Q: What does r²SCAN give for rhombohedral PbTiS$_2$ (#166)?
A: The E$_f$ is -1.2 eV per atom.

Task: estimate the HSE result for beta-MgMoO$_4$.
Answer: κ$_L$ along a at 300 K (HSE06, BTE) 2.61 W m-1 K-1, b-axis lattice thermal conductivity at 300 K (HSE06, phonon BTE) 2.12 W m-1 K-1, lattice thermal conductivity along the c axis at 300 K (BTE, HSE06) 2.40 W m-1 K-1, Λ at κ$_{cum}$/κ$_L$ = 0.5 (HSE06 phonon BTE, 300 K) 19.0 nm, average isotopically pure lattice thermal conductivity at 300 K (BTE, HSE06) 2.37 W m-1 K-1 and relative weight of the four-phonon channel in the scattering of phonons that carry heat, from HSE06-based Boltzmann transport at 300 K 23.7 %

Task: estimate the HSE result for tetragonal Ba$_4$OF$_6$ (#137).
Answer: theoretical bandgap 5.0 eV

Q: What does ensemble Monte Carlo (on r²SCAN's valleys corrected by HSE06) give for orthorhombic CaHg$_2$Se$_2$S (#36)?
A: The electron drift velocity reduction from E$_{peak}$ to 2E_peak is 36 %, the electron peak velocity v$_{peak}$ is 1.12 10⁷ cm/s, the field strength at which the electron drift velocity rises to 90% of its maximum is 42 kV/cm, the Monte Carlo electron mobility along the field is 250 cm²/(V s), the field E$_{peak}$ of maximum electron drift velocity is 55 kV/cm and the average energy per electron in an electric field of 100 kV/cm is 0.564 eV.

Task: estimate the r²SCAN result for tetragonal Sr$_2$Rh$_6$P$_5$ (0 0 1) (#139).
Answer: surface energy γ 0.8 J/m²

Q: What does r²SCAN+rVV10 give for orthorhombic HoAlO$_3$ (1 0 0) (#62)?
A: The surface energy γ is 2.0 J/m².

Task: estimate the r²SCAN+rVV10 result for tetragonal Ti$_2$NbO$_6$ (#136).
Answer: ħω_p,a 2.54 eV, b-axis plasma frequency 2.54 eV, c-axis plasma frequency 2.81 eV and ω$_p$ (maximum over directions) 2.81 eV

Q: What does r²SCAN give for monoclinic Cu$_2$ZnSiTe$_2$S$_2$ (#5)?
A: The E$_f$ is -0.4 eV per atom.

Task: estimate the DD-r²SCANH with spin-orbit coupling result for monoclinic ordered Mg$_{0.8}$Zn$_{0.2}$Se (#4).
Answer: excess of the smallest direct bandgap over the fundamental bandgap at the DD-r2SCANH level 0.00 eV

Task: estimate the r²SCAN+U, with HSE06's ε∞ result for fresnoite-type Rb$_2$V$_3$O$_8$.
Answer: highest Γ-point phonon frequency including LO–TO splitting 1050 cm-1 and zero-frequency birefringence 0.66

Task: estimate the r²SCAN+rVV10 result for the (103) surface of Pr3GaTe2 (Fddd).
Answer: surface energy γ 0.7 J/m²

Q: What does GGA-PBEsol give for monoclinic Sr$_2$ZnAl$_3$ (#8)?
A: The net magnetic moment μ is 0.0 μB/atom.

Task: estimate the r²SCAN, from the optical spectrum result for tetragonal TbZnSn$_2$ (#129).
Answer: intraband plasma energy ħω_p 5.18 eV

Q: What does r²SCAN+rVV10 give for tetragonal ordered Mg$_{0.4}$Cd$_{0.2}$Zn$_{0.4}$Te (#119)?
A: The ρ$_{calc}$ is 4.91 g/cm^3, the energy relative to the most stable decomposition products is 15 meV/atom and the atomisation energy per atom is 2.80 eV per atom.

Task: estimate the the Bethe-Salpeter equation for an X-ray absorption spectrum (on r²SCAN's bands) result for Na3BS3 (C2/c).
Answer: BSE-calculated cross-section σ at the first peak of the sulfur K-edge NEXAFS spectrum 0.09 Mb

Task: estimate the r²SCAN+rVV10 result for monoclinic PbGe$_3$Se$_4$ (#6).
Answer: ρ$_{calc}$ 6.21 g/cm^3, energy relative to the most stable decomposition products 45 meV/atom and atomisation energy per atom 3.57 eV per atom

Task: estimate the r²SCAN result for C40 VSi2 (P6422).
Answer: width of the spectral range with hyperbolic behavior 0.00 eV, C* value in CIELAB colour space 5, CIELAB L* 76, CIE a* 0.00, b* 5 and smallest principal value of ħω_p 2.38 eV

Task: estimate the r²SCAN+rVV10 result for the (01-18) surface of CdZnTeS (R3m).
Answer: surface energy γ 0.5 J/m²

Task: estimate the r²SCANh result for trigonal LuAgTe$_2$ (#156).
Answer: net magnetic moment μ 0.0 μB/atom

Q: What does r²SCAN give for tetragonal ordered MgTe$_{0.5}$Se$_{0.5}$ (#115)?
A: The E$_f$ is -1.2 eV per atom.

Q: What does r²SCAN give for Mg4CoCu3 (Pmm2)?
A: The E$_f$ is 0.1 eV per atom.

Task: estimate the r²SCAN result for cubic ScNi$_4$In (#216).
Answer: E$_f$ -0.4 eV per atom

Q: What does r²SCAN give for tetragonal SrNdGaO$_4$ (#107)?
A: The incompressibility is 159 GPa.

Q: What does HSE give for trigonal Ba$_5$Ta$_4$O$_{15}$ (#164)?
A: The net magnetic moment μ is 0.0 μB/atom.

Q: What does r²SCAN give for rhombohedral ordered Ta$_{0.5}$Nb$_{0.5}$C (#166)?
A: The cell volume per atom is 11 A^3/atom.

Q: What does r²SCAN+U give for Ca(VO)2(PO4)2 (Fdd2) (remark: without scattering by spins)?
A: The BTE-calculated LTC along the a axis at 600 K using r2SCAN+U is 2.01 W m-1 K-1, the b-axis lattice thermal conductivity κ$_l$ at T = 600 K from Boltzmann transport theory at the r²SCAN+U level is 2.02 W m-1 K-1, the r²SCAN+U Boltzmann transport lattice thermal conductivity κ$_{lat}$ along [001] at 600 K is 2.87 W m-1 K-1, the largest eigenvalue of κ$_{lat}$ (r2SCAN+U, phonon BTE, T = 600 K) is 2.87 W m-1 K-1 and the directionally averaged isotopically pure lattice thermal conductivity κ$_{lat}$ at 600 K from the Boltzmann transport equation with r²SCAN+U is 2.30 W m-1 K-1.

Q: What does Boltzmann equation in r²SCAN+rVV10, with Rb's mass set to 300 give for monoclinic RbBiO$_2$ (#15) (temperature: 300, mass of: Rb, mass: 300.0)?
A: The orientation-averaged phonon thermal conductivity at 300 K from the Boltzmann transport equation using r²SCAN and a modified mass for one element is 2.16 W m-1 K-1, the maximum directional κ$_L$ at 300 K from the r2SCAN phonon Boltzmann transport equation with one element's mass modified is 3.13 W m-1 K-1, the smallest principal component of the lattice thermal conductivity tensor at 300 K from the Boltzmann transport equation with r²SCAN and a modified mass for one element is 1.25 W m-1 K-1, the κ$_{lat}$ anisotropy ratio (max/min) at 300 K from the r2SCAN phonon BTE with mass substitution on a single element is 2.51, the orientationally averaged lattice thermal conductivity κ$_l$ at 300 K with monoisotopic elements and mass substitution on one species (Peierls–Boltzmann equation, r2SCAN) is 2.17 W m-1 K-1 and the mean phonon Γ/ω at 300 K (r2SCAN BTE, atomic mass of one species altered) is 3.32 %.

Task: estimate the Boltzmann equation in r²SCAN+U result for orthorhombic MgVO$_3$ (#63) (remark: without scattering by spins).
Answer: ratio of maximum to minimum directional lattice thermal conductivity at 300 K from the Boltzmann transport equation with r2SCAN+U 1.46, lattice thermal conductivity along the least conductive direction at 300 K (BTE, r2SCAN+U) 10.12 W m-1 K-1 and average κ$_{lat}$ (r2SCAN+U, 300 K) 13.0 W m-1 K-1

Q: What does a model fitted to full electron-phonon transport (PBEsol, on bands fitted to HSE06's) give for hexagonal BaSn$_3$O$_4$ (#190) (carriers: holes)?
A: The optimised power factor S²σ for hole doping (directional mean, model calibrated on full matrix elements) is 5.8 μW/(cm K²).

Task: estimate the r²SCAN result for orthorhombic HoTiFe$_8$Co$_3$ (0 1 1) (#44).
Answer: surface energy γ 2.2 J/m²

Q: What does r²SCAN give for Zn3ScAlO6 (R3m)?
A: The theoretical bandgap is 2.6 eV.

Task: estimate the r²SCAN, for the best-conducting or the mean polarisation result for Sc12Co5Al (Immm) (remark: above a zero of ε1 at 0.50 eV that is too damped to count).
Answer: energy of the lowest-lying plasmon mode for the most conducting or the mean polarization 13.15 eV